ZnGaSnP$_3$ (space group Cc) by a calculation of effective masses (r2SCAN on HSE06's structure, without spin-orbit coupling) -> direction-averaged hole mass 0.41 m0, electron density-of-states effective mass 0.17 m0, effective electron mass m$_n$* in the direction of lowest mass 0.14 m0, heaviest principal electron mass 0.17 m0, CB to CB+1 separation ΔE at the CBM k-point 0.13 eV, m*$_{DOS}$,h 0.75 m0
CsMnAs (space group P4/nmm) by r2SCAN+rVV10, averaged at 300 K -> direction-averaged hole mass 0.90 m0
layered lithium niobite by r2SCAN, averaged at 300 K -> direction-averaged hole mass 0.72 m0
AgCrTe$_2$ (space group R3m) by r2SCAN+rVV10, averaged at 300 K -> direction-averaged hole mass 0.52 m0
KCdSb (space group Pnma) by r2SCAN+rVV10, averaged at 300 K -> direction-averaged hole mass 0.68 m0
CuAlGe$_2$As$_4$ (space group I$\bar{4}$) by a calculation of effective masses (r2SCAN on HSE06's structure, without spin-orbit coupling) -> direction-averaged hole mass 0.36 m0, electron density-of-states effective mass 0.19 m0, effective electron mass m$_n$* in the direction of lowest mass 0.15 m0, heaviest principal electron mass 0.16 m0, CB to CB+1 separation ΔE at the CBM k-point 0.62 eV, m*$_{DOS}$,h 0.75 m0
Cd2Si2SbAs3 (space group C2) by a calculation of effective masses (r2SCAN on HSE06's structure, without spin-orbit coupling) -> direction-averaged hole mass 0.25 m0, electron density-of-states effective mass 0.08 m0, effective electron mass m$_n$* in the direction of lowest mass 0.08 m0, heaviest principal electron mass 0.10 m0, CB to CB+1 separation ΔE at the CBM k-point 0.72 eV, m*$_{DOS}$,h 0.30 m0
K2AgSbBr6 (space group Fm-3m) by r2SCAN+rVV10, averaged at 300 K -> direction-averaged hole mass 0.34 m0
LuAlSnO$_5$ (space group Pbam) by r2SCAN, averaged at 300 K -> direction-averaged hole mass 3.09 m0
FeOCl-type zirconium nitride bromide by r2SCAN+D4, averaged at 300 K -> direction-averaged hole mass 0.84 m0
Pb2HfTiO6 (space group I4mm) by r2SCAN, averaged at 300 K -> direction-averaged hole mass 0.58 m0
indium monobromide (space group Cmcm) by r2SCAN, averaged at 300 K -> direction-averaged hole mass 0.31 m0
Tl$_2$PdSiS$_4$ (space group I4/mcm) by r2SCAN+rVV10, averaged at 300 K -> direction-averaged hole mass 0.546 m0
indium selenochloride (space group R3m) by r2SCAN+rVV10, averaged at 300 K -> direction-averaged hole mass 1.08 m0
NaSnP (space group P6$_3$mc) by r2SCAN, averaged at 300 K -> direction-averaged hole mass 0.485 m0
ZnBe$_2$I$_4$Br$_2$ (space group Ibam) by r2SCAN, averaged at 300 K -> direction-averaged hole mass 1.58 m0